We ran r2SCAN meta-GGA on Zr3Nb5Se [Cmcm, no. 63] and found that its D_calc is 7.77 g/cc, its ΔE vs. competing phases is 94 meV/atom, its crystal binding energy relative to isolated atoms is 6.01 eV/atom and its density of states at the Fermi level is 0.89 per eV per atom.

We ran r2SCAN meta-GGA on Sr2LaN2Cl [P-3m1, no. 164] and found that its mean atomic volume is 21.4 A^3/atom.

We ran r2SCAN+rVV10 on CsBa2SnS4Cl [I4/mcm, no. 140] and found that its net magnetization is 0.00 μB per atom.

We ran PBEsol, at 300 K with vibrations on SrTl3 [Pm-3m, no. 221] and found that its finite-temperature volume V at 300 K (DFT-PBEsol, vibrations included) is 29.89 A^3/atom.